{"compound": "HF* on Ir(100)", "method": "rev-vdW-DF2", "d(F–H) in the adsorbate [angstrom]": 0.95}
{"compound": "bare Si(111), with adatoms and rest atoms (2×2)", "system": "etch step SF6(g) → 2 F (each on 1 Si) + SF4 (near the surface, with no covalent bond to it), with the surface's Si-Si parted (SF6 breaking its S-F bond), 1.54 nm² cell", "method": "r²SCAN+rVV10", "remark": "not checked against measurements", "adsorption energy before reaction (negative if bound) [eV]": -0.27, "energy of the product relative to the separated reactants [eV]": -4.31}
{"compound": "α-quartz SiO2", "space_group": "P3221", "system": "vacancy–S complex (V(O)–S(O)), charge -1, spin 1/2, about C1 symmetry, nucleus: Si with 2 O at 1.66 to 1.69 Å, 1 S at 2.15 Å and 1 Si at 2.37 Å, with the most spin", "method": "r²SCAN on HSE06 geometries", "remark": "a lower, rearranged state exists", "net spin within the atom's Voronoi cell [electrons]": 0.325}
{"compound": "wurtzite BeO", "space_group": "P63mc", "system": "Li on Be's site next to a vacancy of Be, in its lowest form at each charge", "method": "HSE", "remark": "not checked against measurements", "CTL (0/-1) referenced to the valence band edge, cell volume changed hydrostatically by -1.5% [eV]": 1.612, "CTL (0/-1) referenced to the valence band edge, cell volume changed hydrostatically by +1.5% [eV]": 1.574, "Fermi level above E_V at which the stable charge state changes between 0 and -1, with -2% biaxial strain in the (001) plane [eV]": 1.690, "Fermi level above E_V at which the stable charge state changes between 0 and -1, with +2% biaxial strain in the (001) plane [eV]": 1.401, "(0/-1) charge transition level above the VBM at -1% strain under uniaxial stress along [100], most favorable defect orientation [eV]": 1.606, "(0/-1) charge transition level above the VBM at +1% strain under uniaxial stress along [100], most favorable defect orientation [eV]": 1.530}
{"compound": "gaseous ethylenediamine", "system": "C atom (bonded to 2 H, N and C; one of 2 alike), isolated gas-phase molecule", "method": "CCSD(T) with a fixed core hole on r²SCAN+rVV10 geometries", "C 1s core-level shift with respect to C bound to 4 H atoms in gaseous CH4 [eV]": 0.42}
{"compound": "gallium substituting for hafnium near the interface of amorphous HfO2 on amorphous InGaZn4O7", "system": "layer: amorphous HfO2, distance from interface 1: 1.0 Å, bonded atoms: 7 O", "method": "HSE", "remark": "one site in one model; includes a wider rearrangement of the stack; involves a charge at which the stack's own anions bond to each other; not converged with the cell's size; this method missed its lab check", "Hubbard U of the defect level, U_eff, with q = 0 as the middle charge state [eV]": -1.84}
{"compound": "HCOOH* → COOH* + H* on Ru(0001) at a MeCp precoverage of 1.9 nm⁻²", "system": "1.59 nm² of surface per periodic cell", "method": "harmonic transition-state theory on RPBE//rev-vdW-DF2", "log10(k_f/s⁻¹) at 200 °C": 7.8, "log10(k_f/s⁻¹) at 300 °C": 8.6, "log10(k_f/s⁻¹) at 400 °C": 9.2, "log10 k_b (s⁻¹ per site, unit coverages) at 300 °C": 2.9}
{"compound": "an O vacancy with added 2 F near the interface of amorphous HfO2 on amorphous Al2O3", "system": "0.1 Å into the amorphous Al2O3 from interface 1", "method": "r²SCAN", "remark": "one site in one model; includes a wider rearrangement of the stack; its depth differs with its charge; not checked against measurements", "binding energy of 2 F relative to free atoms (positive = bound), in charge state 0 before and after [eV]": 13.74, "binding energy of 2 F relative to free atoms (positive = bound), with the Fermi level at the conduction band minimum of amorphous HfO2 [eV]": 13.36}